Calculated properties

At the DLPNO-CCSD(T)/CBS//B3LYP-D4 plus ωB97M-V/SMD solvation level, the wet-etch step in which aqueous OH⁻ breaks the Si-H bond of the silicon model cluster Si(SiH$_3$)$_3$-H (no extra explicit H2O, [etchant] = 1 M, associative mechanism) (remark: this method missed its lab check; with so few waters the barrier may be far off) shows a ΔG‡ at 25 °C (maximum rise in G from the reactants or any prior minimum) of 44.5 kJ mol⁻¹ and a log10 of the per-bond transition state theory rate in s⁻¹ at 25 °C in 1 M etchant of 5.0.

At the r2SCAN ΔSCF on r2SCAN+rVV10 geometries level, a Si atom (in H8NSi3; bonded to 2 H and N, and to O of the surface; Si-N 1.80 Å, Si-surface O 1.60 Å) of reacted trisilylamine (split into H8NSi3 (on O and Zn) and H (on Zn)) on ZnO(0001) (wurtzite, hydroxylated, 5.6 bridging OH/nm²) (coverage = 0.92/nm2) (remark: its lab check passed, but had no case like this; the slab has an unscreened polarization field; the slab's own field lowers the top's lines by roughly 0.2 eV against the substrate's; other products may be lower) shows a binding energy E$_b$ of the silicon 2p3/2 level with respect to the vacuum level of the surface without adsorbates (calibrated to one measured line) of 104.46 eV.